Relaxed structures from a DFT study of an S vacancy near the interface of amorphous Al2O3 on monolayer MoS2

They can include metastable forms and reference structures, such as a clean host or a free molecule. Learned potentials proposed many of the starting structures, and made any amorphous part.

A periodic cell (Al60H8Mo16O94S31, charge -4), relaxed in r2SCAN+rVV10:
209
Lattice="12.6898 0 0 0 10.9897 0 0 0 19.6064" pbc="T T T"
S 3.846 1.675 1.548
S 5.455 4.413 1.531
S 2.256 4.469 1.544
S 0.587 7.232 1.502
S 3.847 7.189 1.488
S 2.257 9.908 1.545
S 5.485 9.99 1.492
S 7.03 1.726 1.599
S 10.183 1.745 1.616
S 8.593 4.478 1.619
S 11.771 4.484 1.596
S 6.977 7.208 1.595
S 10.136 7.229 1.607
S 8.608 9.985 1.585
S 11.712 9.978 1.6
S 0.665 1.72 1.665
Mo 2.194 6.41 3.004
Mo 3.985 9.007 3.004
Mo 2.279 0.748 3.117
Mo 5.433 0.774 3.123
Mo 3.889 3.513 3.091
Mo 0.689 3.589 3.147
Mo 5.337 6.201 3.051
Mo 11.757 6.33 3.135
Mo 0.601 9.008 3.106
Mo 7.005 9.097 3.119
Mo 8.601 0.804 3.163
Mo 11.758 0.8 3.17
Mo 7.003 3.545 3.161
Mo 10.195 3.58 3.169
Mo 8.563 6.31 3.16
Mo 10.163 9.069 3.17
S 2.342 4.597 4.608
S 2.333 9.793 4.586
S 0.706 1.71 4.691
S 3.837 1.683 4.651
S 6.996 1.703 4.724
S 10.196 1.741 4.716
S 5.364 4.483 4.705
S 8.585 4.483 4.721
S 11.808 4.519 4.68
S 0.73 7.23 4.696
S 6.866 7.215 4.667
S 10.157 7.235 4.718
S 5.407 9.895 4.699
S 8.573 9.966 4.72
S 11.779 9.956 4.714
H 2.07 10.721 6.508
H 8.221 7.053 6.729
H 8.734 1.503 6.897
H 3.093 2.313 7.214
O 11.275 3.489 7.334
O 2.157 2.642 7.366
O 2.165 10.929 7.466
O 9.224 1.512 7.73
O 11.596 6.531 7.736
O 8.447 6.925 7.675
O 12.211 0.645 7.822
O 4.666 2.068 7.817
O 10.459 9.14 7.75
Al 10.974 1.948 7.949
O 0.663 8.887 7.902
O 3.864 4.838 8.043
O 6.646 4.56 8.056
Al 11.958 4.819 8.132
O 1.022 5.329 8.06
Al 10.161 7.51 8.145
Al 1.198 1.341 8.211
Al 11.921 9.879 8.206
Al 0.672 7.121 8.25
O 2.671 7.59 8.302
Al 5.235 3.63 8.365
Al 2.235 4.117 8.356
Al 2.411 9.385 8.418
O 4.495 9.925 8.417
Al 7.087 6.106 8.57
O 5.579 7.167 8.563
Al 5.126 0.626 8.661
Al 3.928 6.457 8.713
O 6.782 1.084 9.159
O 0.424 2.749 9.249
Al 5.468 8.759 9.332
Al 8.53 1.43 9.388
O 2.213 1.108 9.681
O 10.598 1.925 9.736
O 11.529 4.725 9.875
O 10.047 7.155 9.869
O 0.17 7.278 9.995
O 11.97 9.943 10.028
O 2.647 3.829 10.059
O 5.238 3.443 10.191
O 6.816 9.351 10.247
O 2.087 9.652 10.218
O 9.249 10.988 10.171
O 7.531 6.211 10.299
O 4.783 0.58 10.482
O 3.688 6.191 10.487
Al 1.647 2.518 10.594
O 7.964 2.574 10.645
Al 11.76 3.054 10.611
Al 11.475 6.308 10.702
Al 11.002 0.266 10.758
Al 6.148 1.948 10.832
Al 3.057 0.155 10.905
O 4.581 8.602 10.852
Al 0.499 8.821 10.871
Al 3.979 4.489 11.078
Al 8.145 10.072 11.116
Al 8.896 7.111 11.285
O 12.402 1.198 11.379
Al 3.364 7.583 11.589
Al 5.551 9.956 11.734
O 0.517 3.314 11.804
Al 6.787 5.606 11.771
O 9.119 8.799 11.825
O 6.983 0.168 12.014
O 10.537 3.44 12.022
O 2.511 1.688 12.094
Al 8.798 3.121 12.059
O 10.179 6.159 12.07
O 1.704 7.931 12.107
O 5.26 4.995 12.313
O 12.517 5.713 12.258
O 12.005 8.441 12.331
O 3.829 10.364 12.385
O 10.503 10.815 12.503
O 5.791 2.294 12.613
O 2.849 4.381 12.59
O 7.656 4.312 12.657
O 7.703 6.788 12.724
Al 0.634 1.628 12.841
Al 10.491 9.11 13.028
Al 0.98 4.464 13.084
Al 10.915 4.88 13.056
Al 0.418 7.179 13.124
O 8.743 1.807 13.203
O 3.97 7.16 13.247
O 6.141 9.021 13.172
Al 7.009 1.253 13.614
Al 3.147 2.722 13.613
O 1.301 0.06 13.663
Al 10.252 1.067 13.698
Al 5.99 3.825 13.72
Al 3.045 10.819 13.829
Al 3.412 5.596 13.962
O 11.931 1.574 14.083
O 1.418 2.873 14.122
Al 8.08 5.702 14.071
O 1.555 5.882 14.119
Al 4.856 8.386 14.166
O 12.148 4.356 14.312
O 9.597 4.75 14.282
O 4.235 3.91 14.523
O 9.409 8.634 14.459
O 3.669 1.277 14.607
O 12.092 7.162 14.67
O 6.801 2.616 14.81
O 6.52 5.261 14.761
Al 7.437 9.155 14.76
O 6.897 10.908 14.803
O 3.605 9.506 14.89
O 11.629 9.774 14.896
Al 0.21 10.951 15.041
O 9.717 0.463 15.216
Al 12.543 2.827 15.394
O 5.974 8.293 15.509
Al 0.003 5.64 15.672
O 3.71 6.029 15.687
O 8.421 6.544 15.69
Al 10.056 7.147 15.771
Al 9.836 4.35 16.028
Al 12.504 8.379 15.992
O 1.138 9.584 16.015
Al 10.003 9.827 16.018
O 0.474 1.271 16.229
O 10.748 2.832 16.239
Al 4.027 1.417 16.367
Al 4.195 4.438 16.446
O 10.945 5.682 16.37
O 8.219 9.63 16.412
O 0.618 4.117 16.507
Al 2.835 9.543 16.486
Al 6.922 2.746 16.581
Al 6.996 5.485 16.55
O 0.939 6.972 16.641
Al 7.015 0.013 16.668
Al 9.794 1.408 16.702
O 8.25 4.121 16.744
O 5.679 1.304 16.842
O 3.241 2.929 16.767
O 10.856 8.358 16.754
O 5.795 4.088 16.988
Al 2.656 6.661 16.999
O 2.945 0.198 17.147
O 8.096 1.445 17.134
Al 5.531 8.098 17.214
O 3.603 8.173 17.292
O 10.545 0.002 17.454
Al 1.91 3.743 17.638
O 6.245 6.633 17.615
Al 1.309 0.777 17.697
O 5.934 9.783 17.735
O 2.914 5.151 17.84
H 11.287 10.81 18.068
O 0.346 10.596 18.484
O 1.412 2.332 18.57
H 5.723 10.064 18.647
H 0.5 10.275 19.382
H 1.104 2.271 19.53

A periodic cell (Al60H8Mo16O94S31, charge -4), relaxed in r2SCAN+rVV10:
209
Lattice="12.6898 0 0 0 10.9897 0 0 0 19.6064" pbc="T T T"
S 5.489 4.394 1.539
S 0.621 7.214 1.51
S 3.88 7.169 1.496
S 5.517 9.971 1.501
S 3.879 1.656 1.556
S 7.064 1.707 1.607
S 10.218 1.725 1.623
S 2.291 4.45 1.551
S 8.627 4.458 1.627
S 11.805 4.465 1.602
S 7.011 7.189 1.602
S 10.17 7.209 1.613
S 2.291 9.89 1.552
S 8.643 9.966 1.592
S 11.749 9.958 1.609
S 0.7 1.7 1.672
Mo 2.227 6.389 3.011
Mo 4.017 8.988 3.012
Mo 2.314 0.728 3.124
Mo 5.466 0.754 3.132
Mo 3.923 3.493 3.099
Mo 5.372 6.183 3.058
Mo 11.791 6.312 3.142
Mo 0.637 8.989 3.115
Mo 7.04 9.078 3.126
Mo 8.636 0.785 3.171
Mo 11.792 0.781 3.177
Mo 7.037 3.526 3.168
Mo 0.724 3.569 3.153
Mo 10.23 3.561 3.176
Mo 8.597 6.29 3.166
Mo 10.197 9.049 3.175
S 2.376 4.578 4.615
S 2.368 9.774 4.596
S 0.739 1.691 4.698
S 3.87 1.664 4.659
S 7.03 1.684 4.732
S 10.231 1.721 4.724
S 5.397 4.465 4.711
S 8.619 4.464 4.728
S 11.843 4.5 4.686
S 0.763 7.21 4.705
S 6.901 7.197 4.673
S 10.19 7.216 4.725
S 5.441 9.875 4.705
S 8.608 9.946 4.726
S 11.813 9.936 4.721
H 2.068 10.732 6.51
H 8.21 7.057 6.729
H 8.714 1.507 6.898
H 3.089 2.318 7.222
O 11.263 3.496 7.336
O 2.152 2.648 7.369
O 2.156 10.937 7.468
O 9.209 1.519 7.728
O 11.589 6.536 7.738
O 8.44 6.931 7.675
O 10.452 9.145 7.749
O 12.201 0.653 7.821
O 4.658 2.076 7.82
Al 10.961 1.953 7.943
O 0.655 8.893 7.903
O 3.859 4.846 8.043
O 6.64 4.567 8.058
Al 11.951 4.824 8.135
O 1.015 5.335 8.06
Al 10.154 7.516 8.146
Al 1.187 1.349 8.212
Al 11.913 9.886 8.205
Al 0.663 7.127 8.25
O 2.664 7.596 8.302
Al 5.229 3.638 8.367
Al 2.23 4.125 8.355
Al 2.402 9.392 8.418
O 4.488 9.932 8.417
Al 7.081 6.114 8.572
O 5.573 7.175 8.564
Al 5.118 0.633 8.662
Al 3.921 6.464 8.714
O 6.773 1.092 9.161
O 0.413 2.756 9.249
Al 5.46 8.766 9.333
Al 8.522 1.438 9.389
O 2.202 1.115 9.682
O 10.585 1.931 9.732
O 11.52 4.731 9.877
O 10.039 7.163 9.87
O 0.161 7.284 9.996
O 11.962 9.95 10.027
O 2.639 3.838 10.059
O 9.238 0.005 10.171
O 5.23 3.451 10.193
O 6.807 9.36 10.249
O 2.078 9.658 10.218
O 7.522 6.219 10.301
O 4.773 0.587 10.483
O 3.68 6.198 10.488
Al 1.638 2.528 10.593
O 7.955 2.581 10.646
Al 11.749 3.058 10.61
Al 11.466 6.315 10.702
Al 10.991 0.272 10.757
Al 6.139 1.956 10.834
Al 3.047 0.162 10.905
O 4.572 8.61 10.852
Al 0.489 8.828 10.871
Al 3.971 4.497 11.079
Al 8.136 10.08 11.118
Al 8.888 7.119 11.287
O 12.388 1.208 11.379
Al 3.354 7.591 11.589
Al 5.541 9.963 11.734
O 0.508 3.322 11.804
Al 6.778 5.615 11.773
O 9.11 8.806 11.827
O 6.974 0.175 12.016
O 10.527 3.446 12.023
O 2.501 1.696 12.094
Al 8.788 3.13 12.06
O 10.169 6.165 12.07
O 1.694 7.939 12.107
O 5.25 5.003 12.314
O 12.507 5.721 12.258
O 11.996 8.449 12.331
O 3.819 10.371 12.386
O 10.492 10.823 12.502
O 5.781 2.302 12.614
O 2.839 4.388 12.59
O 7.646 4.32 12.659
O 7.694 6.796 12.726
Al 0.623 1.636 12.84
Al 10.483 9.119 13.031
Al 0.97 4.472 13.083
Al 10.905 4.887 13.056
Al 0.408 7.187 13.123
O 8.732 1.815 13.203
O 3.96 7.168 13.248
O 6.13 9.028 13.172
Al 6.998 1.261 13.614
Al 3.137 2.729 13.613
O 1.29 0.067 13.662
Al 10.242 1.075 13.697
Al 5.979 3.833 13.721
Al 3.033 10.826 13.829
Al 3.402 5.603 13.962
O 11.921 1.581 14.083
O 1.408 2.88 14.122
Al 8.07 5.71 14.073
O 1.545 5.889 14.12
Al 4.845 8.394 14.167
O 12.137 4.364 14.312
O 9.587 4.758 14.282
O 4.224 3.917 14.524
O 9.398 8.641 14.461
O 3.658 1.284 14.608
O 12.082 7.169 14.669
O 6.79 2.624 14.81
O 6.51 5.268 14.763
Al 7.425 9.162 14.76
O 6.885 10.916 14.804
O 3.593 9.514 14.891
O 11.618 9.781 14.892
Al 0.198 10.959 15.039
O 9.705 0.47 15.214
Al 12.532 2.835 15.394
O 5.962 8.3 15.509
Al 12.683 5.648 15.671
O 3.7 6.037 15.688
O 8.41 6.551 15.692
Al 10.045 7.155 15.772
Al 9.825 4.358 16.028
Al 12.493 8.386 15.99
O 1.125 9.593 16.016
Al 9.992 9.834 16.017
O 0.463 1.279 16.229
O 10.736 2.839 16.238
Al 4.015 1.424 16.369
Al 4.185 4.445 16.446
O 10.934 5.69 16.371
O 8.207 9.637 16.412
O 0.607 4.124 16.506
Al 2.823 9.551 16.487
Al 6.91 2.753 16.582
Al 6.985 5.493 16.552
O 0.928 6.98 16.64
Al 7.003 0.02 16.669
Al 9.783 1.415 16.7
O 8.24 4.128 16.745
O 5.667 1.312 16.843
O 3.23 2.936 16.768
O 10.846 8.366 16.753
O 5.784 4.095 16.989
Al 2.645 6.668 16.999
O 2.932 0.205 17.149
O 8.085 1.452 17.133
Al 5.52 8.105 17.215
O 3.591 8.18 17.293
O 10.534 0.01 17.453
Al 1.899 3.75 17.638
O 6.234 6.64 17.616
Al 1.296 0.785 17.697
O 5.922 9.79 17.736
O 2.901 5.159 17.841
H 11.285 10.821 18.056
O 0.327 10.605 18.479
O 1.399 2.339 18.57
H 5.72 10.067 18.651
H 0.446 10.293 19.385
H 1.111 2.274 19.536

A periodic cell (Al60H8Mo16O94S31, charge -3, net moment 1 μB), relaxed in r2SCAN+rVV10:
209
Lattice="12.6898 0 0 0 10.9897 0 0 0 19.6064" pbc="T T T"
S 3.777 7.182 1.448
S 3.762 1.693 1.541
S 5.357 4.441 1.512
S 2.163 4.454 1.514
S 0.524 7.233 1.472
S 6.977 7.215 1.511
S 2.168 9.939 1.52
S 5.372 9.95 1.5
S 0.571 1.715 1.64
S 6.934 1.714 1.559
S 10.101 1.733 1.581
S 8.518 4.468 1.572
S 11.691 4.473 1.559
S 10.085 7.228 1.565
S 8.524 9.977 1.555
S 11.634 9.976 1.575
Mo 5.375 6.32 2.99
Mo 2.127 6.375 2.962
Mo 3.793 8.963 3.015
Mo 2.193 0.77 3.106
Mo 5.342 0.773 3.095
Mo 8.511 0.806 3.126
Mo 11.673 0.799 3.145
Mo 3.769 3.546 3.076
Mo 6.923 3.548 3.111
Mo 0.596 3.578 3.122
Mo 10.111 3.571 3.128
Mo 8.512 6.307 3.117
Mo 11.692 6.324 3.095
Mo 0.544 9.019 3.077
Mo 6.947 9.03 3.087
Mo 10.085 9.06 3.135
S 3.766 1.705 4.633
S 5.302 4.545 4.617
S 11.713 4.516 4.649
S 2.228 4.594 4.594
S 0.663 7.226 4.649
S 2.216 9.832 4.599
S 5.312 9.868 4.638
S 0.613 1.713 4.679
S 6.902 1.71 4.679
S 10.101 1.737 4.683
S 8.504 4.473 4.677
S 6.851 7.218 4.661
S 10.102 7.225 4.682
S 11.698 9.948 4.681
S 8.491 9.96 4.68
H 2.041 10.713 6.538
H 8.262 7.045 6.753
H 8.794 1.536 6.914
H 3.13 2.312 7.261
O 11.316 3.49 7.327
O 2.183 2.641 7.371
O 2.187 10.93 7.482
O 11.616 6.531 7.741
O 8.476 6.918 7.698
O 10.488 9.136 7.744
O 12.24 0.645 7.831
O 9.272 1.525 7.75
O 4.684 2.07 7.814
O 0.685 8.886 7.903
Al 11.024 1.964 7.994
O 6.657 4.566 8.045
O 3.88 4.838 8.049
O 1.043 5.332 8.065
Al 1.224 1.343 8.232
Al 11.98 4.821 8.15
Al 10.189 7.514 8.175
Al 11.943 9.879 8.227
Al 0.694 7.123 8.274
O 2.693 7.59 8.311
Al 5.252 3.63 8.382
Al 2.25 4.115 8.375
Al 2.433 9.385 8.44
O 4.523 9.928 8.419
Al 7.106 6.102 8.591
O 5.601 7.168 8.57
Al 5.147 0.631 8.675
Al 3.949 6.455 8.728
O 6.806 1.093 9.157
O 0.443 2.753 9.256
Al 5.492 8.76 9.342
Al 8.553 1.433 9.402
O 2.242 1.115 9.691
O 10.627 1.933 9.764
O 11.548 4.729 9.889
O 10.072 7.162 9.891
O 0.189 7.282 10.008
O 11.991 9.943 10.04
O 2.667 3.828 10.073
O 9.275 0.001 10.18
O 5.26 3.443 10.2
O 2.105 9.658 10.23
O 7.553 6.207 10.315
O 6.84 9.354 10.254
O 4.806 0.585 10.489
O 3.71 6.189 10.498
Al 1.665 2.518 10.611
Al 11.781 3.063 10.64
O 7.986 2.577 10.656
Al 11.498 6.311 10.726
Al 11.029 0.269 10.778
Al 6.173 1.947 10.85
Al 3.081 0.161 10.92
O 4.601 8.605 10.857
Al 0.521 8.824 10.892
Al 4.001 4.488 11.094
Al 8.169 10.076 11.127
Al 8.917 7.116 11.308
O 12.438 1.197 11.388
Al 3.388 7.583 11.6
Al 5.574 9.958 11.742
O 0.539 3.318 11.817
Al 6.808 5.609 11.79
O 9.14 8.804 11.842
O 7.003 0.176 12.016
O 10.559 3.444 12.041
O 2.533 1.688 12.105
Al 8.819 3.124 12.073
O 10.199 6.161 12.088
O 1.727 7.934 12.117
O 5.28 4.994 12.326
O 12.539 5.716 12.271
O 12.028 8.442 12.345
O 3.854 10.366 12.393
O 10.529 10.818 12.515
O 5.812 2.297 12.626
O 2.871 4.379 12.603
O 7.677 4.314 12.674
O 7.723 6.791 12.742
Al 0.659 1.627 12.856
Al 10.516 9.113 13.046
Al 1.003 4.466 13.098
Al 10.934 4.884 13.076
Al 0.443 7.18 13.138
O 8.763 1.807 13.214
O 6.167 9.024 13.176
O 3.995 7.16 13.255
Al 7.029 1.254 13.624
Al 3.171 2.722 13.624
O 1.325 0.057 13.675
Al 10.272 1.069 13.71
Al 6.014 3.826 13.734
Al 3.068 10.817 13.837
Al 3.437 5.596 13.97
O 11.953 1.574 14.093
O 1.441 2.873 14.134
Al 8.1 5.705 14.089
O 1.58 5.885 14.13
Al 4.883 8.386 14.169
O 12.17 4.359 14.325
O 9.617 4.754 14.3
O 4.259 3.909 14.536
O 9.43 8.633 14.475
O 3.693 1.275 14.616
O 12.114 7.162 14.683
O 6.823 2.615 14.825
O 6.541 5.26 14.78
Al 7.463 9.152 14.767
O 6.92 10.907 14.811
O 3.628 9.502 14.896
O 11.651 9.772 14.905
Al 0.228 10.952 15.048
O 9.739 0.462 15.228
Al 12.56 2.829 15.401
O 6.001 8.281 15.51
Al 0.021 5.643 15.685
O 3.736 6.027 15.698
O 8.44 6.545 15.711
Al 10.076 7.149 15.788
Al 9.858 4.352 16.044
Al 12.525 8.381 16.001
O 1.157 9.591 16.037
Al 10.023 9.826 16.031
O 0.493 1.274 16.236
O 10.77 2.833 16.252
Al 4.055 1.415 16.372
Al 4.227 4.434 16.445
O 10.967 5.684 16.389
O 8.238 9.629 16.426
O 0.636 4.118 16.517
Al 2.859 9.539 16.489
Al 6.947 2.748 16.595
Al 7.021 5.488 16.568
Al 7.04 0.016 16.671
Al 9.816 1.409 16.711
O 0.961 6.974 16.655
O 3.269 2.927 16.773
O 8.274 4.122 16.766
O 10.879 8.36 16.77
O 5.703 1.304 16.86
O 5.82 4.089 17.01
Al 2.678 6.657 17.003
O 8.12 1.446 17.149
O 2.975 0.193 17.159
Al 5.552 8.093 17.21
O 3.624 8.171 17.303
O 10.564 0.004 17.471
Al 1.937 3.744 17.628
O 6.27 6.636 17.639
Al 1.337 0.774 17.688
O 5.948 9.782 17.727
O 2.933 5.152 17.856
H 11.312 10.815 18.076
O 0.359 10.627 18.509
O 1.457 2.329 18.571
H 5.673 10.092 18.607
H 0.575 10.26 19.374
H 1.081 2.288 19.494

A periodic cell (Al60H8Mo16O94S31, charge -2), relaxed in r2SCAN+rVV10:
209
Lattice="12.6898 0 0 0 10.9897 0 0 0 19.6064" pbc="T T T"
S 3.79 7.174 1.421
S 3.752 1.666 1.511
S 6.934 1.668 1.544
S 5.376 4.38 1.471
S 2.16 4.465 1.533
S 0.609 7.176 1.52
S 6.933 7.159 1.525
S 5.341 9.911 1.495
S 2.135 9.965 1.473
S 0.548 1.721 1.636
S 10.09 1.695 1.578
S 8.524 4.426 1.565
S 11.7 4.452 1.571
S 10.096 7.185 1.565
S 8.496 9.918 1.559
S 11.623 9.94 1.571
Mo 5.282 6.172 2.978
Mo 3.656 8.984 2.951
Mo 5.325 0.746 3.07
Mo 2.17 0.763 3.088
Mo 8.497 0.757 3.12
Mo 11.667 0.769 3.139
Mo 3.779 3.509 3.051
Mo 6.92 3.498 3.1
Mo 10.11 3.534 3.131
Mo 0.601 3.568 3.138
Mo 2.299 6.334 3.055
Mo 8.503 6.254 3.106
Mo 11.711 6.288 3.103
Mo 0.577 9.033 3.062
Mo 6.899 8.985 3.085
Mo 10.075 9.013 3.131
S 3.758 1.678 4.617
S 2.273 4.531 4.635
S 5.288 4.457 4.639
S 6.803 7.133 4.611
S 0.699 7.212 4.63
S 2.186 9.845 4.605
S 5.234 9.834 4.579
S 0.599 1.695 4.677
S 6.892 1.662 4.667
S 10.09 1.693 4.676
S 8.496 4.431 4.673
S 11.709 4.492 4.665
S 10.097 7.181 4.675
S 8.463 9.906 4.673
S 11.693 9.912 4.669
H 2.001 10.713 6.556
H 8.303 6.985 6.751
H 8.8 1.57 6.926
H 3.146 2.313 7.289
O 11.328 3.496 7.316
O 2.191 2.643 7.37
O 2.19 10.936 7.487
O 11.623 6.534 7.732
O 8.492 6.903 7.702
O 10.502 9.133 7.719
O 12.245 0.651 7.824
O 9.286 1.543 7.756
O 4.686 2.074 7.802
O 0.691 8.891 7.891
Al 11.04 1.978 8.012
O 6.656 4.574 8.025
O 3.882 4.843 8.045
O 1.05 5.337 8.054
Al 1.228 1.352 8.241
Al 11.987 4.824 8.157
Al 10.202 7.518 8.184
Al 11.949 9.883 8.229
Al 0.704 7.129 8.281
O 2.698 7.595 8.307
Al 5.256 3.635 8.384
Al 2.253 4.118 8.379
Al 2.44 9.39 8.448
O 4.53 9.935 8.409
Al 7.109 6.102 8.599
O 5.607 7.173 8.565
Al 5.15 0.639 8.678
Al 3.954 6.459 8.732
O 6.81 1.106 9.148
O 0.442 2.762 9.251
Al 5.496 8.767 9.339
Al 8.556 1.443 9.406
O 2.247 1.126 9.692
O 10.633 1.943 9.772
O 11.551 4.738 9.89
O 10.079 7.176 9.896
O 0.192 7.291 10.006
O 11.992 9.948 10.036
O 2.669 3.833 10.074
O 9.28 0.008 10.175
O 5.263 3.449 10.197
O 6.845 9.364 10.247
O 2.106 9.668 10.229
O 7.557 6.211 10.317
O 4.808 0.592 10.486
O 3.713 6.194 10.498
Al 1.664 2.525 10.615
O 7.988 2.587 10.657
Al 11.781 3.075 10.652
Al 11.502 6.321 10.734
Al 11.034 0.275 10.782
Al 3.083 0.17 10.923
Al 6.179 1.953 10.854
O 4.601 8.613 10.851
Al 0.524 8.832 10.897
Al 4.004 4.493 11.096
Al 8.172 10.085 11.123
Al 8.918 7.125 11.312
O 12.448 1.202 11.386
Al 3.391 7.591 11.599
Al 5.576 9.967 11.736
O 0.54 3.327 11.818
Al 6.81 5.619 11.794
O 9.14 8.814 11.843
O 7.003 0.19 12.006
O 10.56 3.454 12.045
O 2.534 1.694 12.107
Al 8.819 3.135 12.076
O 10.201 6.17 12.089
O 1.73 7.942 12.115
O 5.282 5.002 12.327
O 12.541 5.725 12.27
O 12.03 8.449 12.342
O 3.857 10.372 12.392
O 10.534 10.825 12.514
O 5.811 2.306 12.627
O 2.874 4.385 12.603
O 7.677 4.323 12.679
O 7.724 6.801 12.745
Al 0.663 1.632 12.859
Al 10.517 9.12 13.044
Al 1.005 4.476 13.099
Al 10.934 4.895 13.079
Al 0.447 7.189 13.139
O 8.764 1.815 13.212
O 6.171 9.036 13.169
O 3.998 7.168 13.252
Al 7.03 1.263 13.622
Al 3.173 2.729 13.624
O 1.327 0.063 13.68
Al 10.273 1.077 13.708
Al 6.019 3.834 13.733
Al 3.071 10.823 13.835
Al 3.44 5.605 13.967
O 11.955 1.58 14.093
O 1.442 2.881 14.134
Al 8.1 5.715 14.094
O 1.583 5.894 14.131
Al 4.887 8.396 14.16
O 12.171 4.37 14.324
O 9.617 4.766 14.303
O 4.264 3.916 14.535
O 9.434 8.639 14.476
O 3.695 1.281 14.616
O 12.117 7.173 14.682
O 6.824 2.622 14.827
O 6.542 5.267 14.787
Al 7.466 9.158 14.76
O 6.921 10.914 14.805
O 3.63 9.507 14.896
O 11.655 9.781 14.91
Al 0.227 10.967 15.049
O 9.74 0.468 15.225
Al 12.558 2.842 15.395
O 6.007 8.278 15.499
Al 0.021 5.656 15.682
O 3.738 6.031 15.699
O 8.441 6.554 15.717
Al 10.076 7.16 15.789
Al 9.86 4.364 16.045
Al 12.524 8.394 15.998
Al 10.022 9.835 16.031
O 1.154 9.611 16.062
O 0.495 1.291 16.236
O 10.772 2.843 16.251
Al 4.062 1.421 16.366
Al 4.242 4.438 16.429
O 10.969 5.695 16.392
O 8.237 9.636 16.424
O 0.633 4.129 16.513
Al 2.863 9.546 16.485
Al 6.952 2.76 16.595
Al 7.027 5.501 16.572
Al 7.045 0.027 16.658
Al 9.816 1.419 16.703
O 0.963 6.986 16.655
O 3.277 2.936 16.767
O 8.279 4.133 16.775
O 10.881 8.371 16.774
O 5.706 1.313 16.866
O 5.825 4.099 17.02
Al 2.679 6.663 16.998
O 8.122 1.455 17.149
O 2.983 0.2 17.168
Al 5.555 8.097 17.195
O 3.626 8.178 17.307
O 10.551 0.016 17.478
Al 1.944 3.757 17.602
Al 1.346 0.789 17.677
O 6.276 6.649 17.65
O 5.945 9.791 17.708
O 2.927 5.164 17.867
H 11.321 10.842 18.061
H 5.604 10.137 18.546
O 0.329 10.695 18.526
O 1.483 2.346 18.57
H 0.547 10.255 19.351
H 1.057 2.317 19.462
